Computed values

According to r2SCAN-D4/SMD//B3LYP-D4 with 12 explicit outer waters, the reaction [VO2(H2O)4]⁺ ⇌ [VO(OH)3] + 2 H2O + H⁺ in aqueous solution (remark: the same calculation in ωB97M-V/SMD missed its lab check; the method's mean absolute error on like measurements is 2.6 log units) has a pK_a at 25 °C of -2.3.

According to ωB97M-V/SMD//B3LYP-D4 with no outer waters and a literature proton hydration energy, [Ru(OH)(H2O)5]⁺(aq) = [Ru(OH)2(H2O)4](aq) + H⁺(aq) (remark: this method missed its lab check; the method's mean absolute error on like measurements is 4.1 log units) has a pK_a at 25 °C of 13.1 and a ΔrG⦵(25 °C) of 74.9 kJ/mol.

According to r2SCAN-D4/SMD//B3LYP-D4 with 12 explicit outer waters, the aqueous equilibrium [Ru(C2H8N2)(H2O)4]³⁺ ⇌ [Ru(C2H8N2)(OH)(H2O)3]²⁺ + H⁺ (ligand, in any protonation state: ethylenediamine) (remark: the same calculation in ωB97M-V/SMD missed its lab check; the method's mean absolute error on like measurements is 2.6 log units) has a pK_a at 25 °C of -0.7.

At the DLPNO-CCSD(T)/CBS//B3LYP-D4 plus ωB97M-V/SMD solvation with no outer waters and a literature proton hydration energy level, the aqueous protolytic equilibrium [Al(C2HO4)(H2O)4]²⁺ ⇄ [Al(C2O4)(H2O)4]⁺ + H⁺ (ligand, in any protonation state: oxalate) (remark: the same calculation in ωB97M-V/SMD missed its lab check; the method's mean absolute error on like measurements is 4.4 log units) shows a pK_a at 25 °C of -8.0.

According to DLPNO-CCSD(T)/CBS//B3LYP-D4 plus ωB97M-V/SMD solvation with no outer waters and a literature proton hydration energy, the acid ionization of [MoO2F(OH)(H2O)2] to [MoO3F(H2O)]⁻ and H⁺ with loss of H2O in aqueous solution (remark: the same calculation in ωB97M-V/SMD missed its lab check; the method's mean absolute error on like measurements is 4.4 log units) has a pK_a at 25 °C of 2.3.

At the DLPNO-CCSD(T)/CBS//B3LYP-D4 plus ωB97M-V/SMD solvation with no outer waters and a literature proton hydration energy level, the aqueous-phase deprotonation step [SbF(OH)2(H2O)] → [SbF(OH)3]⁻ + H⁺ (remark: the same calculation in ωB97M-V/SMD missed its lab check; the method's mean absolute error on like measurements is 4.4 log units) shows a pK_a at 25 °C of 11.2.

At the ωB97M-V/C-PCM//B3LYP-D4 with no outer waters and a literature proton hydration energy level, the aqueous equilibrium [Co(C4H5O6)(H2O)4]⁺ ⇌ [Co(C4H4O6)(H2O)3] + H2O + H⁺ (ligand, in any protonation state: L-tartrate) (remark: the same calculation in ωB97M-V/SMD missed its lab check) shows a pK_a at 25 °C of -3.0.

According to ωB97M-V/SMD//B3LYP-D4 with 12 explicit outer waters, [Co(H3SiO4)(H2O)5]⁺(aq) = [Co(H3SiO4)(OH)(H2O)4](aq) + H⁺(aq) (ligand, in any protonation state: silicate) (remark: this method missed its lab check; the method's mean absolute error on like measurements is 1.6 log units) has a pK_a at 25 °C of 9.3 and a ΔrG⦵(25 °C) of 52.8 kJ/mol.